Crystal	System	Functional	Remark	XPS chemical shift of Hf 4f7/2 with respect to Hf bonded to 4 N in TDMAHf vapor [eV]
amino-functionalized (001) facet of monoclinic-phase HfO2, carrying 3.8 NH2 bridges and 3.8 OH bridges per nm²	Hf atom (bonded to 4 N, and to O and N of the surface) of intact adsorbed Hf(NMe2)4, at a coverage of 0.95/nm²	HSE06 ΔSCF on r²SCAN+rVV10 geometries	not checked against measurements; the surface is metastable, as it has a lower form; at best metastable, as a reacted form is lower; less sure for a transition metal in a compound	-0.28